Computed values

| Crystal | Case | Theory | Remark | Vertical +1 → +2 trap level referenced to the VBM of 4H-SiC [eV] | Franck-Condon shift in the final state of the +1 → +2 charge transition [eV] | 1D configuration coordinate offset ΔQ, charge states +2/+1 [amu^½ Å] |
|---|---|---|---|---|---|---|
| C on Si's site near the interface of nitrided SiO2 on the polar faces of 4H-SiC | 1.1 Å into the 4H-SiC from interface 2, the C face, (000-1), of 4H-SiC against nitrided SiO2, at a site bonded to 2 C + 2 N | HSE06 | one site in one model; includes a wider rearrangement of the stack; its rebonding leaves an atom further out short of a bond; not converged with the cell's size; this method missed its lab check | 0.13 | 0.74 | 1.7 |